DFT results

When a nanosheet of Ge₄SSe₄Te₃ is calculated with DFT-r2SCAN, the density of states within about 0.4 eV of the Fermi level is 0.299 states/eV per atom. When a neutral Ti-on-Te antisite (TiTe) (next to 3 Ti) in HfSe₂Te₂Ti in No. 156 (simulation box of 24 atoms) is calculated with r2SCAN+D3(BJ), the density of states within about 0.4 eV of the Fermi level is 0.644 states/eV per atom. We ran DFT-PBEsol on CuNiZn₂ in No. 123 and found that its density of states within about 0.4 eV of the Fermi level is 0.417 states/eV per atom and its energy of mixing from CuZn and NiZn in the P4/mmm structure is 5.961 meV/atom. When NiPt₃Si₄ in No. 6 is calculated with DFT-PBE, the density of states within about 0.4 eV of the Fermi level is 0.281 states/eV per atom, the shear modulus (Hill average) is 74.04 GPa and the Young's modulus (Hill average) is 194.4 GPa. When a neutral Hf-on-Nb antisite (HfNb) in HfN₅Nb₂Ti₂ in No. 12 (simulation box of 30 atoms) is calculated with DFT-PBEsol, the density of states within about 0.4 eV of the Fermi level is 0.391 states/eV per atom. When a neutral W-on-Ti antisite (WTi) in CuTiW in No. 156 (simulation box of 27 atoms) is calculated with DFT-PBEsol, the density of states within about 0.4 eV of the Fermi level is 1.005 states/eV per atom. We ran revTPSS on PbSi₃ in No. 160 and found that its density of states within about 0.4 eV of the Fermi level is 0.136 states/eV per atom. We ran DFT-r2SCAN on a neutral Cr-on-Nb antisite (CrNb) (site 2 of 2) in CrNb₃S₆ in No. 182 (simulation box of 40 atoms) and found that its density of states within about 0.4 eV of the Fermi level is 0.181 states/eV per atom, its spin polarisation near the Fermi level is 79.07 %, its net spin moment of the cell is 13.06 μB and its largest spin moment on one atom is 2.778 μB. When CrN₆Ti₄W in No. 12 is calculated with DFT-PBEsol, the density of states within about 0.4 eV of the Fermi level is 0.483 states/eV per atom, the spin polarisation near the Fermi level is 5.08 % and the largest spin moment on one atom is 2.017 μB. When Ta substituting for Mo in alpha-MoSi2 in I4/mmm (20% Ta) is calculated with DFT-PBE, the density of states within about 0.4 eV of the Fermi level is 0.231 states/eV per atom. When a Zn-on-Al substitution (ZnAl) in Al₂Si in No. 139 (1-in-18 replacement) is calculated with LAK, the density of states within about 0.4 eV of the Fermi level is 0.376 states/eV per atom. When the neutral H interstitial (Hᵢ) in dhcp Pd (simulation box of 36 atoms) is calculated with DFT-PBEsol, the density of states within about 0.4 eV of the Fermi level is 1.711 states/eV per atom. When a Ga-on-Si substitution (GaSi) in C₂NbSi in No. 186 (25% Ga-doped) is calculated with DFT-PBE, the density of states within about 0.4 eV of the Fermi level is 0.334 states/eV per atom. When a Ba-on-La substitution (BaLa) in CuLa₂Si₃ in No. 187 (1-in-8 replacement) is calculated with DFT-PBE, the density of states within about 0.4 eV of the Fermi level is 0.544 states/eV per atom. We ran DFT-PBE on Pd substituting for Ag in Ag in Fm-3m (1 in 27) and found that its density of states within about 0.4 eV of the Fermi level is 0.340 states/eV per atom. When a neutral As-on-Al antisite (AsAl) in AlAs₃BIn in No. 156 (simulation box of 24 atoms) is calculated with DFT-PBE, the density of states within about 0.4 eV of the Fermi level is 0.172 states/eV per atom.